First-principles data

Ga-site vacancy close to the Al2SiO5/GaN(0001) interface, at a depth of 3.5 Å in GaN, measured from interface 1 between its Ga face (0001) and Al2SiO5 by r2SCAN (remark: one site in one model; shallow levels aren't counted; the defect moves or rebonds away from this site; includes a wider rearrangement of the stack) => preferred charge state in the p-type limit (Fermi level at the GaN VBM) 4 e, stable charge state for the Fermi level at the GaN conduction band minimum -3 e